Calculated properties

Ge2VO6 (C2/c, No. 15) / HSE06 / calculated electronic band gap 2.8 eV
Co4ScGe6 (I-42m, No. 121) / r2SCAN / average interband ε₂ between 800 and 2500 nm 16